Calculated properties

| Crystal | Symmetry | System | Theory | Result |
|---|---|---|---|---|
| Au6Ag5Sn | - | (010) film, about 9 Å thick ({11-20} on the underlying hexagonal axes), with Pd for the outermost Ag | PBEsol | avg. NN distance r<sub>NN</sub> 2.741 Å; thickness t measured between outermost atomic centres 6.932 Å; nearest-neighbour distance from a substitution site to the rest of the slab 2.652 Å |
| WRu<sub>2</sub>Al (110) surface | No. 123 | slab thickness = 8.4 Å | r²SCAN | avg. NN distance r<sub>NN</sub> 2.566 Å; film thickness measured between the outermost atomic centers 6.737 Å; shortest interatomic distance 2.524 Å |
| Ir3Co2 | R-3m | (10-11) surface, 4.6 Å film | r²SCAN | avg. NN distance r<sub>NN</sub> 2.471 Å; film thickness measured between the outermost atomic centers 3.638 Å; shortest interatomic distance 2.435 Å |
| PtNiZn<sub>3</sub> (010) surface | No. 15 | slab thickness = 13.6 Å | r²SCAN | avg. NN distance r<sub>NN</sub> 2.569 Å; film thickness measured between the outermost atomic centers 12.12 Å; shortest interatomic distance 2.533 Å |
| In<sub>2</sub>AlNAs<sub>2</sub> (100) surface | No. 119 | slab thickness = 5.9 Å | r²SCAN | avg. NN distance r<sub>NN</sub> 2.315 Å; film thickness measured between the outermost atomic centers 4.793 Å; shortest interatomic distance 2.165 Å |
| B4PAs2Sb | Cm | (010) surface, 3.4 Å film | r²SCAN | avg. NN distance r<sub>NN</sub> 1.943 Å; film thickness measured between the outermost atomic centers 2.807 Å; shortest interatomic distance 1.840 Å |
| cotunnite PbCl<sub>2</sub> (001) surface | No. 62 | slab thickness = 10.0 Å | HSE06 | avg. NN distance r<sub>NN</sub> 2.781 Å; film thickness measured between the outermost atomic centers 8.562 Å; shortest interatomic distance 2.644 Å |
| Sr<sub>2</sub>Ni<sub>2</sub>Sn<sub>2</sub>N (010) surface | No. 12 | slab thickness = 8.3 Å | r²SCAN | avg. NN distance r<sub>NN</sub> 2.218 Å; film thickness measured between the outermost atomic centers 6.522 Å; shortest interatomic distance 1.698 Å |
| VMo (111) surface | No. 227 | slab thickness = 10.5 Å | r²SCAN | avg. NN distance r<sub>NN</sub> 2.540 Å; film thickness measured between the outermost atomic centers 9.226 Å; shortest interatomic distance 2.414 Å |
| KNbO<sub>3</sub> (11-20) surface | No. 148 | slab thickness = 10.9 Å | r²SCAN | avg. NN distance r<sub>NN</sub> 2.049 Å; film thickness measured between the outermost atomic centers 10.67 Å; shortest interatomic distance 1.773 Å |
| CuSn<sub>2</sub> (001) surface | No. 62 | slab thickness = 17.6 Å | r²SCAN | avg. NN distance r<sub>NN</sub> 2.686 Å; film thickness measured between the outermost atomic centers 15.97 Å; shortest interatomic distance 2.568 Å |
| Zr<sub>5</sub>Ga<sub>3</sub> | - | (101)-oriented slab, around 7 angstroms thick, outermost gallium swapped out for aluminum | PBEsol | avg. NN distance r<sub>NN</sub> 2.785 Å; thickness t measured between outermost atomic centres 5.690 Å; nearest-neighbour distance from a substitution site to the rest of the slab 2.754 Å |
| ZnIn<sub>4</sub>P<sub>4</sub>S (11-20) surface | No. 160 | slab thickness = 8.2 Å | r²SCAN | avg. NN distance r<sub>NN</sub> 2.451 Å; film thickness measured between the outermost atomic centers 6.839 Å; shortest interatomic distance 2.282 Å |
| MgFeRhPt (110) surface | No. 216 | slab thickness = 6.4 Å | r²SCAN | avg. NN distance r<sub>NN</sub> 2.584 Å; film thickness measured between the outermost atomic centers 4.956 Å; shortest interatomic distance 2.519 Å |
| Sc<sub>3</sub>NiAl<sub>5</sub> (10-10) surface | No. 189 | slab thickness = 11.6 Å | r²SCAN | avg. NN distance r<sub>NN</sub> 2.614 Å; film thickness measured between the outermost atomic centers 10.15 Å; shortest interatomic distance 2.533 Å |
| Zr<sub>4</sub>Co (010) surface | No. 72 | slab thickness = 12.6 Å | r²SCAN | avg. NN distance r<sub>NN</sub> 2.653 Å; film thickness measured between the outermost atomic centers 10.79 Å; shortest interatomic distance 2.519 Å |
| YRuSn2 | Cmcm | (001) surface, 11.0 Å film | r²SCAN | avg. NN distance r<sub>NN</sub> 2.755 Å; film thickness measured between the outermost atomic centers 10.36 Å; shortest interatomic distance 2.637 Å |
| CuCN<sub>2</sub> (100) surface | No. 63 | slab thickness = 4.5 Å | r²SCAN | avg. NN distance r<sub>NN</sub> 1.398 Å; film thickness measured between the outermost atomic centers 3.116 Å; shortest interatomic distance 1.228 Å |
| Sc2ZrCo3 | P4/mmm | (101) surface, 11.8 Å film | r²SCAN | avg. NN distance r<sub>NN</sub> 2.644 Å; film thickness measured between the outermost atomic centers 10.78 Å; shortest interatomic distance 2.531 Å |
| Mg3Ga | R-3m | (0001) surface, 9.9 Å film | r²SCAN | avg. NN distance r<sub>NN</sub> 2.979 Å; film thickness measured between the outermost atomic centers 7.520 Å; shortest interatomic distance 2.949 Å |
| SrLa<sub>2</sub> (110) surface | No. 139 | slab thickness = 13.2 Å | r²SCAN | avg. NN distance r<sub>NN</sub> 3.637 Å; film thickness measured between the outermost atomic centers 11.49 Å; shortest interatomic distance 3.449 Å |
| Mg<sub>4</sub>ZnSe<sub>5</sub> (11-20) surface | No. 160 | slab thickness = 4.1 Å | HSE06 | avg. NN distance r<sub>NN</sub> 2.455 Å; film thickness measured between the outermost atomic centers 2.626 Å; shortest interatomic distance 2.370 Å |
| PtCu<sub>3</sub> (11-20) surface | No. 166 | slab thickness = 4.0 Å | r²SCAN | avg. NN distance r<sub>NN</sub> 2.473 Å; film thickness measured between the outermost atomic centers 2.659 Å; shortest interatomic distance 2.352 Å |
| FeAuSb<sub>4</sub> (010) surface | No. 14 | slab thickness = 12.8 Å | PBEsol | avg. NN distance r<sub>NN</sub> 2.530 Å; film thickness measured between the outermost atomic centers 10.59 Å; shortest interatomic distance 2.416 Å |
| CaPtGeSi2 | I4mm | (100) surface, 10.7 Å film | r²SCAN | avg. NN distance r<sub>NN</sub> 2.541 Å; film thickness measured between the outermost atomic centers 8.720 Å; shortest interatomic distance 2.300 Å |
| BaAgSb | - | (100)-oriented slab, thickness t ≈ 7 Å (ordered-cell indices), Li substitution at the outermost Ag sites | PBEsol | avg. NN distance r<sub>NN</sub> 2.925 Å; thickness t measured between outermost atomic centres 6.110 Å; nearest-neighbour distance from a substitution site to the rest of the slab 2.781 Å |
| Hf<sub>2</sub>Co<sub>2</sub>Zn | - | (010)-oriented slab, thickness t ≈ 10 Å (ordered-cell indices), Cu substitution at the outermost Co sites | PBEsol | avg. NN distance r<sub>NN</sub> 2.425 Å; thickness t measured between outermost atomic centres 10.11 Å; nearest-neighbour distance from a substitution site to the rest of the slab 2.314 Å |
| RuIn3 | - | (100) film, about 7 Å thick, with Ga for the outermost In | PBEsol | avg. NN distance r<sub>NN</sub> 2.533 Å; thickness t measured between outermost atomic centres 5.729 Å; nearest-neighbour distance from a substitution site to the rest of the slab 2.368 Å |
| CsAgTeCl<sub>6</sub> (11-20) surface | No. 149 | slab thickness = 3.5 Å | PBEsol | avg. NN distance r<sub>NN</sub> 2.501 Å; film thickness measured between the outermost atomic centers 2.421 Å; shortest interatomic distance 2.335 Å |
| Cs2HfCl4Br2 | C2/m | (100) surface, 19.1 Å film | HSE06 | avg. NN distance r<sub>NN</sub> 2.762 Å; film thickness measured between the outermost atomic centers 17.42 Å; shortest interatomic distance 2.446 Å |
| Pb<sub>4</sub>SSe<sub>2</sub>Te (110) surface | No. 123 | slab thickness = 12.3 Å | HSE06 | avg. NN distance r<sub>NN</sub> 2.866 Å; film thickness measured between the outermost atomic centers 9.901 Å; shortest interatomic distance 2.682 Å |
| K<sub>2</sub>Na<sub>2</sub>HgAs<sub>2</sub> (11-20) surface | No. 166 | slab thickness = 5.3 Å | HSE06 | avg. NN distance r<sub>NN</sub> 2.834 Å; film thickness measured between the outermost atomic centers 3.341 Å; shortest interatomic distance 2.508 Å |